Q: What does r²SCAN give for BaZnAsF (P4/nmm)?
A: The average on-site force constant of Ba is 93 N/m, the average on-site force constant of Zn is 66 N/m, the average on-site force constant of As is 103 N/m and the average on-site force constant of F is 61 N/m.

Q: What does r²SCAN give for pyrochlore gadolinium stannate?
A: The average on-site force constant of Gd is 184 N/m, the average on-site force constant of Sn is 441 N/m and the average on-site force constant of O is 202 N/m.

Task: estimate the r²SCAN result for Sr$_2$CrPaS$_6$ (P2$_1$/c).
Answer: average on-site force constant of Sr 64 N/m, average on-site force constant of Cr 152 N/m, average on-site force constant of Pa 273 N/m and average on-site force constant of S 106 N/m

Q: What does r²SCAN give for CoNb$_4$S$_8$ (P6$_3$/mmc)?
A: The average on-site force constant of Co is 91 N/m, the average on-site force constant of Nb is 276 N/m and the average on-site force constant of S is 177 N/m.

Q: What does r2SCAN+rVV10 give for PtGeS$_3$ (C2/m)?
A: The average on-site force constant of Pt is 250 N/m, the average on-site force constant of Ge is 255 N/m and the average on-site force constant of S is 181 N/m.

Task: estimate the r2SCAN+rVV10 result for Na$_3$Ca$_3$AlSb$_4$ (P6$_3$mc).
Answer: average on-site force constant of Na 34 N/m, average on-site force constant of Ca 53 N/m, average on-site force constant of Al 125 N/m and average on-site force constant of Sb 87 N/m

Q: What does r2SCAN+rVV10 give for orthorhombic potassium thioantimonate?
A: The average on-site force constant of K is 34 N/m, the average on-site force constant of Sb is 307 N/m and the average on-site force constant of S is 103 N/m.

Task: estimate the r²SCAN result for CaAlGeF (P4/nmm).
Answer: average on-site force constant of Ca 79 N/m, average on-site force constant of Al 128 N/m, average on-site force constant of Ge 122 N/m and average on-site force constant of F 75 N/m

Q: What does r²SCAN give for Ca$_2$MgMoO$_6$ (P2$_1$/c)?
A: The average on-site force constant of Ca is 121 N/m, the average on-site force constant of Mg is 173 N/m, the average on-site force constant of Mo is 582 N/m and the average on-site force constant of O is 205 N/m.

Q: What does r2SCAN+rVV10 give for Ba2InSbO (P21/m)?
A: The average on-site force constant of Ba is 70 N/m, the average on-site force constant of In is 104 N/m, the average on-site force constant of Sb is 70 N/m and the average on-site force constant of O is 94 N/m.

Task: estimate the r²SCAN result for Zr$_2$O(AsO$_4$)$_2$ (Cmce).
Answer: average on-site force constant of Zr 359 N/m, average on-site force constant of As 811 N/m and average on-site force constant of O 276 N/m

Task: estimate the r²SCAN result for Rb2Zn(H2P2O7)2·2H2O (P-1).
Answer: average on-site force constant of Rb 31 N/m, average on-site force constant of Zn 143 N/m, average on-site force constant of H 220 N/m, average on-site force constant of P 1044 N/m and average on-site force constant of O 413 N/m

Task: estimate the r2SCAN+U result for pyrochlore Mn$_2$In$_2$O$_7$.
Answer: average on-site force constant of Mn 451 N/m, average on-site force constant of In 204 N/m and average on-site force constant of O 224 N/m

Task: estimate the r2SCAN+rVV10 result for BaSeF (C2/m).
Answer: average on-site force constant of Ba 93 N/m, average on-site force constant of Se 100 N/m and average on-site force constant of F 56 N/m

Task: estimate the r2SCAN+rVV10 result for CsSr2Cl5 (Immm).
Answer: average on-site force constant of Cs 21 N/m, average on-site force constant of Sr 90 N/m and average on-site force constant of Cl 50 N/m

Q: What does r2SCAN+U give for La$_4$FeGa$_3$O$_{12}$ (P-1)?
A: The average on-site force constant of La is 182 N/m, the average on-site force constant of Fe is 260 N/m, the average on-site force constant of Ga is 269 N/m and the average on-site force constant of O is 168 N/m.

Task: estimate the r²SCAN result for ZrTaC$_2$ (R-3m).
Answer: average on-site force constant of Zr 273 N/m, average on-site force constant of Ta 237 N/m and average on-site force constant of C 232 N/m

Q: What does r²SCAN give for Au3AsS3 (R3c)?
A: The average on-site force constant of Au is 114 N/m, the average on-site force constant of As is 149 N/m and the average on-site force constant of S is 171 N/m.

Q: What does r²SCAN give for KH$_2$PO$_3$S (Cm)?
A: The average on-site force constant of K is 30 N/m, the average on-site force constant of H is 182 N/m, the average on-site force constant of P is 832 N/m, the average on-site force constant of O is 396 N/m and the average on-site force constant of S is 170 N/m.

Q: What does r²SCAN give for tau-boride Ti$_3$Co$_{20}$B$_6$?
A: The average on-site force constant of Ti is 146 N/m, the average on-site force constant of Co is 205 N/m and the average on-site force constant of B is 172 N/m.

Q: What does r²SCAN give for Ba$_2$YAg$_5$S$_6$ (C2/m)?
A: The average on-site force constant of Ag is 56 N/m, the average on-site force constant of Ba is 68 N/m, the average on-site force constant of Y is 103 N/m and the average on-site force constant of S is 93 N/m.

Task: estimate the r²SCAN result for LuCu$_2$O$_4$ (I4$_1$/a).
Answer: average on-site force constant of Lu 199 N/m, average on-site force constant of Cu 322 N/m and average on-site force constant of O 209 N/m

Task: estimate the r²SCAN result for NaGaGe$_2$O$_6$ pyroxene.
Answer: average on-site force constant of Na 52 N/m, average on-site force constant of Ga 253 N/m, average on-site force constant of Ge 598 N/m and average on-site force constant of O 278 N/m

Q: What does r²SCAN give for TaNiGa (F-43m)?
A: The average on-site force constant of Ta is 245 N/m, the average on-site force constant of Ni is 225 N/m and the average on-site force constant of Ga is 166 N/m.

Q: What does r2SCAN+rVV10 give for Mg$_2$Cd$_2$TeSe$_3$ (C2)?
A: The average on-site force constant of Mg is 94 N/m, the average on-site force constant of Cd is 85 N/m, the average on-site force constant of Te is 111 N/m and the average on-site force constant of Se is 111 N/m.

Q: What does r2SCAN+U give for MgFeCrO4 (P4122)?
A: The average on-site force constant of Mg is 193 N/m, the average on-site force constant of Fe is 302 N/m, the average on-site force constant of Cr is 378 N/m and the average on-site force constant of O is 227 N/m.

Task: estimate the r²SCAN result for Mg$_3$NF$_3$ (Pm-3m).
Answer: average on-site force constant of Mg 174 N/m, average on-site force constant of N 270 N/m and average on-site force constant of F 94 N/m

Task: estimate the r²SCAN result for Ruddlesden–Popper antiperovskite Li$_7$O$_2$Br$_3$.
Answer: average on-site force constant of Li 50 N/m, average on-site force constant of O 138 N/m and average on-site force constant of Br 50 N/m

Task: estimate the r²SCAN result for Sr$_2$Mg$_{17}$ (P6$_3$/mmc).
Answer: average on-site force constant of Sr 42 N/m and average on-site force constant of Mg 50 N/m

Task: estimate the r²SCAN result for NiRhP (P4/nmm).
Answer: average on-site force constant of Ni 196 N/m, average on-site force constant of Rh 164 N/m and average on-site force constant of P 207 N/m

Q: What does r²SCAN give for Al5O8 (P63mc)?
A: The average on-site force constant of Al is 296 N/m and the average on-site force constant of O is 271 N/m.

Q: What does r²SCAN give for Tb(SeO$_3$)Cl (Pnma)?
A: The average on-site force constant of Tb is 217 N/m, the average on-site force constant of Se is 548 N/m, the average on-site force constant of Cl is 55 N/m and the average on-site force constant of O is 237 N/m.